tetragonal ordered Hf0.25Zr0.5Ti0.25N (P4/mmm, tetragonal) | r2SCAN (remark: without LO-TO splitting) | highest zone-center phonon frequency 546 cm⁻¹
tetragonal W2RhAl5 (P4/mmm, tetragonal) | PBEsol (remark: without LO-TO splitting) | highest zone-center phonon frequency 372 cm⁻¹
Ir2GeSi (Fm-3m) | PBEsol (remark: without LO-TO splitting) | highest zone-center phonon frequency 248 cm⁻¹
ScAlN2 (P-4m2), -0.8% biaxial strain in the (001) plane | PBE (remark: without LO-TO splitting) | highest zone-center phonon frequency 653 cm⁻¹